DFT results

V_O near the a-Al2O3/a-SiO2 interface, a-Al2O3 side, 5.4 Å from interface 2, site with 2 Al nearest neighbors by hybrid DFT (HSE06) (remark: one site in one model; a metastable level; the glass itself may hold the carrier; a nearby site is lower; a lower state of another sort isn't counted; includes a wider rearrangement of the stack; not converged with the cell's size; a lower structure may be missing; this method missed its lab check) -> transition level above valence band of amorphous Al2O3 (+2/+1) 5.00 eV, transition level below conduction band of amorphous Al2O3 (+2/+1) 0.44 eV, transition level above valence band of amorphous SiO2 (+2/+1) 5.49 eV, transition level below conduction band of amorphous SiO2 (+2/+1) 1.98 eV